Computed values

According to HISS, Pd$_3$VTi$_4$ in #123 has a calculated band gap of 0.00 eV.
According to MACE-MPA-0 (machine-learned potential), Ag$_2$CuGd$_3$O$_6$ in #12 has a formation energy of -2.37 eV per atom.